Calculated properties

DFT (r2SCAN) gives the (101) surface of Au5La4Ca (space group No. 123) (10.8 Å thick) an E_surf of 1.01 J/m2.
Stillinger-Weber (force field) predicts that the (110) surface of Hg2SSe (space group No. 122) (12.7 Å thick) has an E_surf of 0.59 J/m2.
r2SCAN+SOC gives the (001) surface of ZnLa2Ca (space group No. 71) (18.4 Å thick) an E_surf of 0.99 J/m2.
mBEEF predicts that the (010) surface of SrMgSn (space group Pnma) (4.9 Å film) has an E_surf of 0.73 J/m2.
r2SCAN+SOC predicts that the (10-10) surface of Cu6Y2Ca (space group No. 191) (12.5 Å thick) (remark: doubtful: it includes the strain energy of another functional's geometry) has an E_surf of 1.40 J/m2.
DFT (r2SCAN) predicts that the (010) surface of InAg2Mg8 (space group No. 44) (21.3 Å thick) has an E_surf of 0.77 J/m2.
DFT (LDA) predicts that the (11-20) surface of GaInAg2Y4 (space group No. 166) (10.2 Å thick) (remark: doubtful: it includes the strain energy of another functional's geometry) has an E_surf of 1.21 J/m2.
PET-OMAD-S (machine-learned potential) gives the (010) surface of GaRhY (space group No. 62) (6.4 Å thick) an E_surf of 1.40 J/m2.
hybrid DFT (HSE06) predicts that the (101) surface of LaGa6 (space group P4/nbm) (11.8 Å film) (remark: doubtful: it includes the strain energy of another functional's geometry) has an E_surf of 0.98 J/m2.
DFT (PBEsol) gives the (100) surface of Cd2SeTe (space group No. 31) (6.7 Å thick) an E_surf of 0.32 J/m2.
DFT (r2SCAN) gives the (010) surface of ZnAl3 (space group C2/m) (5.6 Å film) an E_surf of 0.96 J/m2.
r2SCAN+rVV10 predicts that the (110) surface of Cu5Au4Ni (space group No. 123) (7.9 Å thick) has an E_surf of 1.74 J/m2.